[r2SCAN+rVV10] Ba8As3PI4 (space group No. 166): average Bader charge of Ba = 1.35 e, average Bader charge of As = -1.87 e, average Bader charge of P = -1.91 e, average Bader charge of I = -0.82 e
[r2SCAN+U] Al4VO7 (space group Cmcm): average Bader charge of Al = 2.56 e, average Bader charge of V = 1.56 e, average Bader charge of O = -1.69 e
[r2SCAN+rVV10] ordered MgTe0.8S0.2 (space group No. 156): average Bader charge of Mg = 1.62 e, average Bader charge of Te = -1.61 e, average Bader charge of S = -1.69 e
[r2SCAN+rVV10] Mg5GeBr12 (space group C2/m): average Bader charge of Mg = 1.71 e, average Bader charge of Ge = 1.00 e, average Bader charge of Br = -0.80 e
[r2SCAN] La4NiIn (space group No. 11): average Bader charge of La = 0.85 e, average Bader charge of Ni = -1.68 e, average Bader charge of In = -1.71 e
[r2SCAN] GdEr4Al15 (space group R-3m): average Bader charge of Gd = 1.06 e, average Bader charge of Er = 1.18 e, average Bader charge of Al = -0.38 e
[r2SCAN] Fe3Co (space group No. 65): average Bader charge of Fe = 0.04 e, average Bader charge of Co = -0.13 e
[r2SCAN] Y2Ni7Zn3 (space group No. 10): average Bader charge of Y = 1.71 e, average Bader charge of Ni = -0.46 e, average Bader charge of Zn = -0.07 e
[r2SCAN] Sr9In3N2 (space group No. 164): average Bader charge of Sr = 1.24 e, average Bader charge of In = -2.22 e, average Bader charge of N = -2.02 e
[r2SCAN] SrCa2F7 (space group No. 12): average Bader charge of Sr = 1.71 e, average Bader charge of Ca = 1.71 e, average Bader charge of F = -0.73 e
[r2SCAN] Lu2WO6 (space group No. 19): average Bader charge of Lu = 2.26 e, average Bader charge of W = 3.14 e, average Bader charge of O = -1.28 e
[r2SCAN+rVV10] BiUTe (space group P4/nmm): average Bader charge of Bi = -0.47 e, average Bader charge of U = 1.59 e, average Bader charge of Te = -1.12 e
[r2SCAN] Pt6Cu5 (space group P-1): average Bader charge of Pt = -0.30 e, average Bader charge of Cu = 0.36 e
[r2SCAN] ScBC (space group No. 71): average Bader charge of Sc = 1.36 e, average Bader charge of B = 0.36 e, average Bader charge of C = -1.71 e
[r2SCAN] Ce3CuGeS7 (space group No. 173): average Bader charge of Ce = 1.91 e, average Bader charge of Cu = 0.40 e, average Bader charge of Ge = 1.43 e, average Bader charge of S = -1.08 e
[r2SCAN] ZrFe4Rh (space group No. 216): average Bader charge of Zr = 1.60 e, average Bader charge of Fe = -0.18 e, average Bader charge of Rh = -0.87 e
[r2SCAN] MgRu6As4 (space group No. 187): average Bader charge of Mg = 1.65 e, average Bader charge of Ru = -0.12 e, average Bader charge of As = -0.24 e
[r2SCAN] FeCo3Ge (space group No. 63): average Bader charge of Fe = 0.40 e, average Bader charge of Co = -0.10 e, average Bader charge of Ge = -0.10 e
[r2SCAN] Sc2CrAuC (space group No. 123): average Bader charge of Sc = 1.68 e, average Bader charge of Cr = 0.69 e, average Bader charge of Au = -1.98 e, average Bader charge of C = -2.07 e
[r2SCAN+rVV10] C11H11CuNO7 (space group P-1): average Bader charge of N = -1.29 e, average Bader charge of H = 0.39 e, average Bader charge of Cu = 1.25 e, average Bader charge of C = 0.40 e, average Bader charge of O = -1.24 e
[r2SCAN] Li4AlRhO6 (space group C2): average Bader charge of Li = 0.90 e, average Bader charge of Al = 2.58 e, average Bader charge of Rh = 1.75 e, average Bader charge of O = -1.32 e
[r2SCAN+rVV10] BaTa3Se6 (space group No. 193): average Bader charge of Ba = 1.49 e, average Bader charge of Ta = 1.52 e, average Bader charge of Se = -1.01 e
[r2SCAN] RbPt3 (space group No. 59): average Bader charge of Rb = 0.81 e, average Bader charge of Pt = -0.27 e
[r2SCAN] La2MgTiO6 (space group No. 12): average Bader charge of La = 2.14 e, average Bader charge of Mg = 1.75 e, average Bader charge of Ti = 2.32 e, average Bader charge of O = -1.39 e